With PBE, we obtain for TiNbO4 [P-421m] a cell volume per atom of 11 A^3/atom.
Calculations on beta-HgS with PBEsol yield a compression modulus of 60 GPa. Experimentally, HgS (cinnabar, P3121) has a bulk modulus of 19.4 GPa (diamond-anvil powder XRD).
With PBEsol, we obtain for the (010) surface of GaAl2P3 [Imm2] (17.4 Å film) an E_surf of 1.0 J/m2.
With r2SCAN, we obtain for a (110)-oriented Hf1 O4 Si1 surface [I4₁/amd, No. 141] (7.0 Å thick film) an electron affinity χ of 3.3 eV.